DFT results

compound; symmetry; case; method; remark; result
BaCoGe; P4/nmm; -; PBEsol+DMFT; -; computed E_g 0.00 eV
Pt5PdCu6; P2/m; (001)-oriented surface, 13.0 Å thick layer; HSE06; doubtful: it includes the strain energy of another functional's geometry; surface formation energy 1.43 J/m²
Ca3Cu2Al7; C2/m; Pd substituting for Cu, 1 in 6; r2SCAN; -; substitution energy E_sub -1.28 eV
AgSnSb; P3m1; -; r²SCAN-L; -; DOS within ~0.4 eV of E_F 0.439 states/eV per atom
RhMn3Te8; R-3m; -; HSE06; -; "DOS within ~0.4 eV of E_F 0.333 states/eV per atom; DOS spin polarization near E_F 44.62 %; largest local magnetic moment (spin contribution) 3.958 μB"
AgSbS; Pnma; (100) surface, 6.2 Å film; HSE06; -; conduction band minimum below the vacuum level 4.19 eV
In6GaAs2Sb5; Cm; V_{As}[0] (next to 3 Ga and 1 In), supercell size: 42 atoms; AM05; -; computed energy separation between the highest filled and lowest empty states 0.000 eV
ordered Sn0.375Si0.625; P-4m2; V_{Si}[0] (next to 2 Si and 2 Sn), 32-atom simulation cell, Sn-rich chemical potentials; MACE-MPA-0 (machine-learned potential); doubtful; E_form 1.77 eV
Sc4PdAu2Ga; R-3m; In_{Ga}, 1 out of 4; r²SCAN+SOC; -; DOS within ~0.4 eV of E_F 0.639 states/eV per atom
IrCo8; I4/mmm; (001)-oriented surface, 3.5 Å thick layer; r2SCAN; -; surface formation energy 2.41 J/m²
CuAg3Zn2Si2S8; C2; -; HSE06; -; computed E_g 2.81 eV
Ca3RhCu; Pmmn; -; r²SCAN+SOC; doubtful; DOS within ~0.2 eV of E_F 0.509 states/eV per atom
RhPt2Al3; -; slab cut parallel to the (110) plane, roughly 8 Å in thickness, outermost Al sites occupied by Cu; vdW-DF3-opt2; -; electron work function 5.13 eV
1T-NbS2; -; Sb_{Nb}, 1 out of 9; rVV10; -; substitution energy E_sub 2.76 eV
Fe2GaAl; Pm-3m; neutral Fe-on-Ga antisite (site 2 of 2), 32-atom cell, from the pure elements; rMS-RPBEl; doubtful: it includes the strain energy of another functional's geometry; E_form 0.23 eV
FeNb2O6; C2/m; (001)-oriented surface, 11.9 Å thick layer; HSE06; -; surface formation energy 0.95 J/m²